Calculated properties

At the DFT-PBE level, ScLuO3 (P3m1) (+2.4% biaxial strain in the (0001) plane) shows a V/N of 12.4 Å³ per atom.